First-principles data

the 180° domain wall on (110) in polar orthorhombic (Pca21) Hf0.75Zr0.25O2 (a twin that exchanges a and b, by the operation (b,-a,-c), cations ordered with one Zr in each 12-atom cell) was studied in GGA-PBEsol (remark: not checked against measurements), where its polarization discontinuity across the wall, O retained in its cation tetrahedron equals 108.8 μC/cm2.